Calculated properties

Q: What does PBEsol at r2SCAN's lattice give for a Si vacancy neighboring Si-site C in quartz (SiO2) [No. 154] (charge -4, C1 symmetry, local vibrational mode: the 2nd highest of 2) (remark: its lab check passed, but had no case like this; the structure may be metastable in r2SCAN; may lie within the host's longitudinal optical band)?
A: The harmonic wavenumber is 1245 cm-1.

Task: estimate the DFT-r2SCAN result for a Ga vacancy neighboring Ga-site B in α-GaN (charge -3, C1 symmetry, local vibrational mode: the highest of 6 found about its light atoms, mainly a stretch of N-B) (remark: the defect has a further local mode, which wasn't calculated; further local modes may be missing).
Answer: harmonic wavenumber 943 cm-1, harmonic wavenumber (¹⁰B in place of ¹¹B at the defect's B) 966 cm-1 and harmonic wavenumber (¹⁵N in place of ¹⁴N at an N 1.51 Å from the defect's B) 929 cm-1

Task: estimate the HSE06 ΔSCF on r2SCAN geometries result for Zr-site Cu in monoclinic ZrO2 [No. 14] (charge -3, atom: O with 2 Zr at 1.96 to 2.05 Å and 1 Cu at 1.97 Å, 2.0 Å from the defect) (remark: such values missed their lab check).
Answer: core-level O 1s binding-energy shift (relative to the same site in the perfect crystal) -0.93 eV and core-level O 1s binding-energy shift (relative to the mean over O's sites in the perfect crystal) -1.18 eV

Task: estimate the r2SCAN with HSE06 band edges result for Mg-site Pd in B1 MgO (remark: less sure for a partly filled d or f shell; the host's gap may be too narrow).
Answer: transition level above valence band (+2/+1) 1.91 eV, transition level below conduction band (+2/+1) 4.63 eV, transition level above valence band (+1/0) 2.43 eV, transition level below conduction band (+1/0) 4.11 eV, transition level above valence band (0/-1) 4.53 eV and transition level below conduction band (0/-1) 2.01 eV

Q: What does r2SCAN ΔSCF give for a Zn atom (neighbours O at 1.87, 1.94, 2.01 and 2.14 Å; nearest metal Ga at 2.90 Å) in a-InGaZnO4 at a low density of 5.53 g/cm³ (melt-quench model no. 6, without defects) (remark: not checked against measurements; a learned potential made the glass)?
A: The core-level Zn 2p binding-energy shift (relative to its element's mean in the defect-free film) is 0.35 eV.

Q: What does PBE0-D3(BJ)//ωB97X-D3(BJ) give for e + Ru(C2H4)(CO)4 → C2H4 + Ru(CO)4+ + 2e (dissociative ionization, gas phase) (remark: not checked against measurements)?
A: The thermochemical threshold energy at 0 K is 8.71 eV.

Q: What does DFT-r2SCAN give for Si migration by the vacancy mechanism in Rh [Fm-3m] (on Rh's site, paired with a vacancy of Rh) (remark: this method missed its lab check on differences between solutes)?
A: The activation energy of diffusion with equilibrium vacancies is 2.88 eV and the activation energy of diffusion at a fixed vacancy concentration is 1.04 eV.

Task: estimate the DFT-HSE06 result for N on O's site in HfZrO4 [Pc] (polar orthorhombic phase, Hf and Zr in alternate (001) planes, charge +2, spin 1/2, on the O site with 2 Hf and 1 Zr at a mean 2.11 Å, about C1 symmetry).
Answer: net spin on all the Hf atoms 0.01 electrons, net spin on all the N atoms 0.76 electrons, net spin on all the O atoms 0.23 electrons and net spin on all the Zr atoms 0.00 electrons

Q: What does B2GP-PLYP-D3(BJ)//ωB97X-D3(BJ) give for the gas-phase dissociative electron attachment e⁻ + Te(OMe) → Te + OCH3⁻ (remark: not checked against measurements)?
A: The thermochemical threshold energy at 0 K is 0.62 eV.

Q: What does r2SCAN with HSE06 band edges give for As in an interstitial position in ScAl7N8 [No. 8] (atomically ordered alloy) (remark: a lower state may be missing; an unsure finite-size correction; the host's gap may be too narrow)?
A: The transition level above valence band (+5/+3) is 1.36 eV, the transition level below conduction band (+5/+3) is 3.98 eV, the transition level above valence band (+3/+1) is 2.00 eV and the transition level below conduction band (+3/+1) is 3.35 eV.

Q: What does transition-state theory on optB88-vdW//r2SCAN+rVV10 give for the reaction Hf(NEtMe)4 → C12H31HfN4* + H* (by C-H scission, on the surface's metal atoms; Hf(NEtMe)4 = tetrakis(ethylmethylamido)hafnium) on bare TiN(100) (1.16 nm² cell, gas at 10 Pa) (remark: r2SCAN+rVV10 missed its lab check on sticking probabilities; crowded by its periodic images)?
A: The Arrhenius activation energy of the reaction from the adsorbed state (250 °C) is 1.03 eV, the log10 of the rate constant of the reaction from the adsorbed state in s⁻¹ (250 °C) is 3.1, the log10 of the reverse rate constant in s⁻¹ (250 °C) is 7.9 and the log10 of the reaction probability per collision (250 °C) is 0.0.

Task: estimate the RPBE//rev-vdW-DF2 result for the elementary step CH2NH* + * → CH2N* + H* on Pt(111).
Answer: activation barrier from the adsorbed reactant 1.32 eV and energy of the transition state relative to the gas-phase reactant 0.71 eV

Q: What does DFT (LDA) give for SrTiO3 (perovskite, 4 f.u.) with 1 Ga-for-Ti and 1 Ta-for-Ti substitutions (zero-stress geometry in P4/m, lowest-energy atomic arrangement found, axes chosen so that apc ≤ bpc ≤ cpc) (remark: the same calculation in PBEsol on the r2SCAN+rVV10 structure missed its lab check)?
A: The optical permittivity along a is 5.34, the optical permittivity along b is 5.34 and the optical permittivity along c is 5.44.

Q: What does transition-state theory on r2SCAN+rVV10 give for the reaction O-Hf(NEtMe)3* + H2O → O-Hf(NEtMe)2(OH)* + HNEtMe (co-reactant's ligand exchange; following O-H* + Hf(NEtMe)4 → O-Hf(NEtMe)3* + HNEtMe; the grafted Hf is bonded to one O and one OH of the surface) on La2O3 (0001) (hexagonal, hydroxylated, 10.0 OH/nm²) (periodic surface cell, 1.20 nm²) (remark: this method missed its lab check on barriers; the barrier may be largely the molecule's release from another site)?
A: The log10 of the rate constant of crossing the barrier in s⁻¹ (from the adsorbed state, 100 °C) is 10.1, the log10 of the rate constant of crossing the barrier in s⁻¹ (from the adsorbed state, 200 °C) is 10.6, the log10 of the rate constant of crossing the barrier in s⁻¹ (from the adsorbed state, 300 °C) is 11.0 and the log10 of the rate constant of crossing the barrier in s⁻¹ (from the adsorbed state, 400 °C) is 11.3.

Q: What does r2SCAN ΔSCF on r2SCAN+rVV10 geometries give for a C atom (bonded to 3 H and C) of intact adsorbed RuCpEt(CO)2 on half-monolayer (2×1) phase of O in triply coordinated sites on Mo(110) (adsorbate coverage of 0.89 per nm²) (remark: not checked against measurements)?
A: The core-level C 1s binding-energy shift (relative to C bonded to 3 H and C in gaseous RuCpEt(CO)2, after adding the adsorbate-free surface's work function) is -0.77 eV, the initial-state part of the C 1s shift (relative to C bonded to 3 H and C in gaseous RuCpEt(CO)2, after adding the adsorbate-free surface's work function) is 0.78 eV and the final-state (screening) part of the C 1s shift (relative to C bonded to 3 H and C in gaseous RuCpEt(CO)2, after adding the adsorbate-free surface's work function) is -1.55 eV.

Q: What does DFT-HSE06 give for W-site Cd in tungstenite (WS2) [No. 194]?
A: The distance from the Cd atom to its nearest neighbour, S (charge 0) is 2.57 Å, the displacement of the Cd atom from the lattice site (charge 0) is 0.13 Å, the distance from the Cd atom to its nearest neighbour, S (charge -1) is 2.57 Å, the displacement of the Cd atom from the lattice site (charge -1) is 0.07 Å, the distance from the Cd atom to its nearest neighbour, S (charge -2) is 2.56 Å and the displacement of the Cd atom from the lattice site (charge -2) is 0.04 Å.

Task: estimate the DFT-r2SCAN result for a regular O atom near the interface of amorphous Al2O3 on ZnO(11-20) (0.8 Å into the amorphous Al2O3 from interface 2, total charge +1, reaction: O-H → H on another O, sought towards the channel's middle) (remark: one path at one site in one model; the products have a lower arrangement; only H's modes are counted; not checked against measurements).
Answer: zero-point correction to the forward barrier (with hydrogen) -0.135 eV, zero-point correction to the forward barrier (with deuterium) -0.096 eV, zero-point correction to the reverse barrier (with hydrogen) -0.144 eV, zero-point correction to the reverse barrier (with deuterium) -0.102 eV, zero-point correction to the reaction energy (with hydrogen) 0.009 eV and zero-point correction to the reaction energy (with deuterium) 0.006 eV

Task: estimate the B2GP-PLYP-D3(BJ)//ωB97X-D3(BJ) result for gaseous WO(NH2)2 (name: diamidooxotungsten) (remark: not checked against measurements).
Answer: vertical ionization energy 7.05 eV, adiabatic ionization energy 7.04 eV, adiabatic electron affinity 0.50 eV and anion vertical detachment energy 1.24 eV

Q: What does r2SCAN + transition-state theory with a kT/h prefactor give for an O dangling bond (backed by one Si) near the interface of SiO2 on Si(001) (3.8 Å into the amorphous SiO2 from interface 1, total charge 0, reaction: O-H → bare O + H on a nearby anion) (remark: one path at one site in one model; a route with other bond changes is lower; not checked against measurements)?
A: The log10 of the zero-point-corrected forward rate per second (at 125 °C) is -18.5, the log10 of the zero-point-corrected forward rate per second (at 400 °C) is -5.4, the log10 of the zero-point-corrected reverse rate per second (at 125 °C) is 10.8 and the log10 of the zero-point-corrected reverse rate per second (at 400 °C) is 11.9.

Task: estimate the DFT-r2SCAN result for H in an interstitial position in α-Al2O3 (charge +1, C1 symmetry, local vibrational mode: the highest of 3, mainly a stretch of O-H).
Answer: share of the mode's kinetic energy (on the defect's H) 0.94, share of the mode's kinetic energy (on an O 1.00 Å from the defect's H) 0.06 and angle of the motion from the c axis (for the defect's H) 41 degrees

Q: What does rev-vdW-DF2 give for substitutional N at the Ni site 0.1 Å below the Ni/Si-terminated NiSi(010) surface (lattice parameters b < a < c, N moves off the lattice site on relaxation)?
A: The height of N above the clean surface's top atoms is 0.45 Å, the displacement of N from the lattice site is 2.06 Å, the distance from N to the nearest Si is 1.70 Å, the Bader charge of N is -1.88 e and the largest displacement of a host atom is 0.17 Å.

Q: What does DFT-HSE06 give for interstitial hydrogen in amorphous indium gallium zinc oxide (In:Ga:Zn = 4:1:1) (remark: a learned potential made the glass; not checked against measurements; the RPA puts such levels lower in energy)?
A: The standard deviation over samples of the transition level (+1/-1, between each charge's most stable site, counting only the hydride at -1) is 0.19 eV.

Task: estimate the ωB97M-V/SMD//B3LYP-D4 result for HF/AcOH-induced Si–O scission in Si(OSiH3)2F-OSiH3 (a cluster mimicking SiO2) in aqueous medium (with 3 extra water molecules treated explicitly, 1 mol L⁻¹ preassembled etchant, via an associative pathway) (remark: this method missed its lab check).
Answer: electronic energy of the reactant complex relative to the separated reactants -33.0 kJ/mol, electronic energy of the first transition state relative to the separated reactants (Si-F forms) -32.7 kJ/mol, electronic energy of the first intermediate relative to the separated reactants (adduct) -56.0 kJ/mol, electronic energy of the second transition state relative to the separated reactants (H transfer) -30.2 kJ/mol, electronic energy of the second intermediate relative to the separated reactants (adduct) -33.9 kJ/mol and electronic energy of the third transition state relative to the separated reactants (Si-O breaks) -32.4 kJ/mol

Q: What does transition-state theory on ωB97M-V//r2SCAN+rVV10 with a CCSD(T) cluster correction give for the etch step (*Ge)(*Si)SiCl2 + Cl2(g) → (*Si)SiCl3 + *GeCl (Cl2 breaking the Si-Ge back bond; once the site has reacted with 1 Cl2; Ge in place of one of the site's Si neighbours) on Si(100)-(2×1) slab fully Cl-capped at the dimers, one Cl per dimer atom (1.18 nm^2 surface supercell) (remark: r2SCAN+rVV10 missed its lab check on barriers; a lower path may exist; includes the strain of a crowded layer)?
A: The log10 of the rate of crossing the barrier in s⁻¹ (from the gas at 1 Torr, per free site, 25 °C) is -5.1, the log10 of the rate of crossing the barrier in s⁻¹ (from the gas at 1 Torr, per free site, 250 °C) is -1.9, the log10 of the rate of crossing the barrier in s⁻¹ (from the gas at 1 Torr, per free site, 600 °C) is 0.0, the log10 of the rate constant of crossing the barrier in s⁻¹ (from the adsorbed state, 25 °C) is 1.0 and the log10 of the rate constant of crossing the barrier in s⁻¹ (from the adsorbed state, 250 °C) is 5.5.

Q: What does r2SCAN+rVV10 give for a shorted capacitor of tetragonal (P4mm) PbTiO3 (001) between RuO2-ended SrRuO3(001) electrodes (17 cation planes thick, ending in PbO, cubic perovskite SrRuO3 strained to fit the film, abrupt single-domain model, with Sr in place of all the outermost cations at its top interface, polarized away from the top interface) (remark: not checked against measurements; sensitive to spin; a band edge is near the Fermi level in r2SCAN+rVV10, so carriers may spill into the film)?
A: The electric displacement field in the film's middle is 51.1 μC/cm².

Q: What does RPBE ΔSCF on r2SCAN+rVV10 geometries give for an Al atom (in AlCl2; bonded to 2 Cl, and to 2 Ru of the surface) of reacted AlCl3 (split into AlCl2 (on Ru) and Cl (on Al and Ru)) on clean RuAl(110) surface (adsorbate coverage of 1.00 per nm²) (remark: not checked against measurements; other products may be lower)?
A: The core-level Al 2p3/2 binding-energy shift (relative to Al bonded to 3 Cl in gaseous AlCl3, after adding the adsorbate-free surface's work function) is -4.49 eV.

Q: What does ωB97X-D3(BJ) give for gaseous TaCl4(NHtBu) (name: (tert-butylamido)tetrachlorotantalum)?
A: The shortest Ta-Cl distance (center to ligand) is 2.309 Å, the longest Ta-Cl distance (center to ligand) is 2.337 Å, the Ta-N distance is 1.907 Å, the smallest Cl-Ta-Cl angle is 87 degrees, the largest Cl-Ta-Cl angle is 170 degrees and the smallest Cl-Ta-N angle is 93 degrees.

Task: estimate the DFT-PBEsol result for Sb_3 cluster adsorbed on Ru(0001) (most favorable adsorption geometry found, cluster unreacted with the surface) (remark: the same calculation in r2SCAN+rVV10 missed its lab check).
Answer: binding energy per atom against isolated adatoms (positive if bound) 0.07 eV, energy to detach one atom as an isolated adatom 0.12 eV and binding energy per atom against free atoms (positive if bound) 4.98 eV

Q: What does ωB97M-V/SMD//B3LYP-D4 give for the aqueous cleavage of the Si-Ge bond of Si(GeH3)3-GeH3 (a cluster model of SiGe) by HF (3 further explicit waters, etchant at 1 mol/L, associative path) (remark: this method missed its lab check; rough, as its top isn't a saddle; ωB97M-V's barriers for Ge and SiGe are far above those from measured etch rates)?
A: The gas-phase electronic part of the Gibbs energy barrier at 25 °C is 132.0 kJ/mol, the continuum solvation part of the Gibbs energy barrier at 25 °C is -60.7 kJ/mol, the zero-point part of the Gibbs energy barrier at 25 °C is -0.4 kJ/mol, the thermal enthalpy part of the Gibbs energy barrier at 25 °C is 0.3 kJ/mol and the entropic (-TΔS) part of the Gibbs energy barrier at 25 °C is 52.0 kJ/mol.

Task: estimate the DFT-r2SCAN result for an H atom (neighbours Ga at 1.78 Å (which has 5 O); nearest O at 2.40 and 2.46 Å) with the most spin in its sphere at interstitial H (charge 0; as H on metal; nearest metals Ga at 1.8 Å, Ga at 2.5 Å, Zn at 2.7 Å, Zn at 3.1 Å and Zn at 3.3 Å) in non-crystalline In–Ga–Zn oxide with [In]:[Ga]:[Zn] = 1:3:6 (remark: a learned potential made the glass; this form is never the stable one in HSE06).
Answer: net s spin on the atom (in its PAW sphere) 0.236 electrons

Q: What does HSE06 + Boltzmann transport with a constant mean free path give for TiRuSi [No. 46] (r²SCAN meta-GGA geometry, axes labelled b, a, c from longest to shortest) (remark: the same calculation in r2SCAN missed its lab check; a component's sign depends on the scattering that is assumed; so anisotropic that a polycrystal's value can lie far from the mean)?
A: The ordinary weak-field Hall coefficient at 295 K (negative if electron-like) (field along a) is -7.87 ×10⁻¹⁰ m³/C, the ordinary weak-field Hall coefficient at 295 K (negative if electron-like) (field along b) is 9.68 ×10⁻¹⁰ m³/C, the ordinary weak-field Hall coefficient at 295 K (negative if electron-like) (field along c) is -17.1 ×10⁻¹⁰ m³/C and the ordinary weak-field Hall coefficient at 295 K (negative if electron-like) (averaged over directions) is -5.09 ×10⁻¹⁰ m³/C.

Task: estimate the DFT-r2SCAN result for an In atom (neighbours O at 2.08, 2.18, 2.27, 2.30, 2.50 and 2.60 Å; H at 1.84 Å; nearest metal Ga at 3.06 Å; 1.84 Å from the defect) at an O vacancy holding one H (charge -1; as H on metal; the missing O was bonded to 2 In and 1 Ga; nearest metals In at 1.9 Å, In at 2.1 Å, Ga at 2.9 Å, In at 3.1 Å and Ga at 3.2 Å) in non-crystalline In–Ga–Zn oxide with [In]:[Ga]:[Zn] = 4:2:3 (remark: such values missed their lab check, which had only other elements; a learned potential made the glass; it may ionize in a larger cell; metals trap two of the electrons, and in HSE06 such forms are almost never as stable as charge +1; includes a lasting rearrangement of the glass).
Answer: quadrupole coupling C_Q of ¹¹⁵In -224 MHz and field-gradient asymmetry η 0.55